When rhombohedral Sc₄PdCo₃ (space group R-3m) is calculated with MACE-MPA-0 (machine-learned potential) (remark: without LO-TO splitting), the maximum zone-center phonon frequency (no LO-TO splitting) is 239 1/cm.

We ran GGA-PBEsol on trigonal CaCd₂AsSb (space group P3m1) (remark: without LO-TO splitting) and found that its maximum zone-center phonon frequency (no LO-TO splitting) is 173 1/cm.